## amorphous SiO2 with 4.1 OH/nm², reaction O-H* + Ru(EtCp)2 → O-Ru(EtCp)* + EtCpH (Ru(EtCp)2 = bis(ethylcyclopentadienyl)ruthenium) at a full inhibitor layer of 1,2,4-triazole (bound by triazole + OH* → C2H2N3* + H2O; 3.4 per nm²), 1.45 nm² cell, gas at 10 Pa
transition-state theory on HSE06-D3(BJ)//r²SCAN+rVV10 results
remark: not checked against measurements; from a constrained structure, not a true saddle; one patch of a glass that a learned potential made; the slab has a lower form; with estimated vibrations
log10(k/s⁻¹) from the adsorbed state at 250 °C: -50.2